GdB₃O₆ (No. 2) by r2SCAN -> G 34 GPa, E-modulus 85 GPa
Sc₄GeS₃ (No. 139) by r2SCAN -> e-ph-limited resistivity at 300 K, minimised over current direction 21.36 μΩ·cm
MgNiO₂ (No. 123), temperature: 300, grain: 20 by Boltzmann equation in PET-OMat, on a structure that the potential relaxed and DFT didn't -> mode-averaged relative phonon linewidth ⟨Γ/ω⟩ (MLFF + BTE, 300 K) 1.57 %, fractional contribution of the wave-like channel to κph at T = 300 K from the BTE using a machine-learning potential (MLP) 0.97 %, 4ph share of the total scattering rate of heat-carrying phonons at 300 K (phonon BTE with an ML potential) 7.8 %, phonon mean free path at 50% cumulative lattice thermal conductivity at 300 K (BTE, machine-learning potential) 223.0 nm
YPdGa₅Ge (No. 99), element: Y by a learned potential, harmonic, on a structure that the potential relaxed and DFT didn't -> lowest Γ-point optical phonon frequency from a machine-learned potential (negative if imaginary) -25 cm-1, highest Γ-point phonon frequency without LO-TO splitting (machine-learning potential) 282 cm-1, lowest phonon frequency at cell-doubling wavevectors from a machine-learning potential (negative if imaginary) -14 cm-1, most negative phonon frequency (MLIP, 0 if no imaginary modes) -25 cm-1, maximum phonon frequency (machine-learning potential) 287 cm-1
MoTeSe (No. 164), temperature: 900, bands: hse06, carriers: electrons, doping: 19 by AMSET without the carriers' screening of phonons (r2SCAN's bands fitted to HSE06's, with spin-orbit coupling) -> n-type Seebeck coefficient S (10¹⁹ cm⁻³, 900 K, AMSET) -528 uV/K, AMSET power factor at 900 K and optimal electron doping 98.7 μW/(cm K²), AMSET-calculated best-axis power factor (PF) at 900 K, maximized over electron concentration 123.8 μW/(cm K²), AMSET peak σS² along the most favourable axis divided by σS² along the least favourable axis at equal n-type doping and 900 K 2.5, ZT at optimal n-type doping (T = 900 K, assumed κL) 3.54
TiGe₂O₆ (No. 65) by r2SCAN -> mass per unit volume 5.50 g/cm³, signed distance to the hull of all other phases (positive above) 14 meV atom⁻¹, cohesive energy per atom 5.58 eV/atom
Hf₃B₃N (No. 166) by r2SCAN -> net spin moment 0.0 Bohr magnetons per atom
NaNbSiO₅ (No. 14), (100) slab by r2SCAN+rVV10 -> surface energy per unit area 1.2 J m-2
WSi₂O₇ (No. 205) by r2SCAN -> heat of formation -2.7 eV/atom
Yb2GaSi (Amm2) by PBEsol -> net spin moment 0.0 Bohr magnetons per atom
Ra₂Pt₂Ag (No. 71) by PBEsol -> net spin moment 0.0 Bohr magnetons per atom
CsBa₂Pd₂Si₁₅ (No. 74), spin polarization neglected by r2SCAN -> V/N 21 Å³/atom
SrZn₂Sb₂ (No. 62), temperature: 300, bands: hse06, carriers: electrons, doping: 19 by phonons at Γ and the response to a field (r2SCAN+rVV10) -> static permittivity entered in the AMSET transport calculation 25.6, effective POP energy 16 meV
paracostibite (CoSbS) by r2SCAN -> net spin moment 0.0 Bohr magnetons per atom
pyrochlore La2Ti2O7 (Fd-3m) by r2SCAN -> incompressibility 189 GPa
AgZnPS₄ (No. 82), (101) slab by r2SCAN+rVV10 -> surface energy per unit area 0.4 J m-2
NiAs-type MgS (No. 194) by DD-r2SCANH -> smallest vertical gap relative to the band gap Eg, both from DD-r2SCANH 0.36 eV
Ag₂AuGe (No. 25) by G0W0 from r2SCAN -> hot-electron lifetime at 2 eV (G0W0) 11.2 fs, mean free path for inelastic scattering of 2 eV electrons at the G0W0 level 12.3 nm, mean free path for inelastic scattering of 5 eV electrons at the G0W0 level 2.9 nm, G0W0 hole lifetime at 2 eV 13.6 fs, hole λ_inel (2 eV, G₀W₀) 8.7 nm
Sc₃HfN₄ (No. 65) by Ziman's formula (on r2SCAN's electron-phonon coupling, with PBEsol's spin-orbit correction) -> (1/ρ)(dρ/dT) of the phonon-limited resistivity at 300 K in r2SCAN with any SOC correction 0.525 % per K
PtSnO₄ (No. 113) by HSE06 -> κph at 300 K along the most thermally conductive direction, from the BTE at the HSE06 level 43.45 W m⁻¹ K⁻¹
AlSeBr (No. 160) by r2SCAN+rVV10 -> heat of formation -1.1 eV/atom
HfTaB₂ (No. 38), spin-orbit: if heavy by the bands' velocities (r2SCAN, with PBEsol's spin-orbit correction) -> unscreened free-carrier plasma energy (r2SCAN meta-GGA, any SOC correction included) 5.03 eV
RbPbF₃ (No. 161) by DD-r2SCANH with spin-orbit coupling -> smallest vertical gap relative to the band gap Eg, both from DD-r2SCANH 0.06 eV
ZnB2O4 (I-4) by r2SCAN -> direction-averaged CLTE at 300 K (full QHA with r2SCAN) 4.0 ppm/°C, absolute ratio of negative- to positive-Grüneisen mode contributions to thermal expansion at 300 K, calculated with r²SCAN 2 %, ratio of lattice thermal conductivity to coefficient of linear thermal expansion at 300 K (r2SCAN) 7.17 MW/m
Tl3ZrSnSe4I (P21) by r2SCAN+rVV10 -> V/N 31 Å³/atom
rock-salt NbC (Fm-3m) by linear response in PBEsol -> EPC constant λ 0.79 [experiment: electron–phonon coupling constant = 0.61]
AgGaOS (No. 14), (100) slab by r2SCAN -> surface energy per unit area 0.3 J m-2
monoclinic GaAlO₃ (No. 12) by DD-RSH-CAM with spin-orbit coupling -> calculated DD-RSH-CAM Eg(min. direct) − Eg(fundamental) 0.06 eV
ZnAl₂SnSb₄ (No. 121), temperature: 600, bands: hse06, carriers: holes, doping: 19 by AMSET without the carriers' screening of phonons (r2SCAN's bands fitted to HSE06's, with spin-orbit coupling) -> AMSET thermopower at 600 K for 10¹⁹ cm⁻³ hole doping 331 uV/K, AMSET-calculated p-type power factor maximized over carrier concentration at 600 K 41.7 μW/(cm K²), p-type PF_max (AMSET, best axis, 600 K) 42.7 μW/(cm K²), AMSET p-type PF_best/PF_worst at 600 K and the optimal doping for the best axis 1.1, dimensionless figure of merit at 600 K, optimized over hole concentration, for an assumed phonon thermal conductivity 1.27
CaGeN₂ (No. 92) by r2SCAN, of the electrons alone, at long wavelengths -> birefringence Δn 0.077, refractive index (RI) 2.258
L21 Co₂FeGa, (111) slab by r2SCAN -> surface energy per unit area 2.6 J m-2
Ca₃Mg₂Cu₂As₄ (No. 164), carriers: electrons by full matrix elements in PBEsol, on HSE06's bands -> full-matrix-element electron mobility 110 cm² V⁻¹ s⁻¹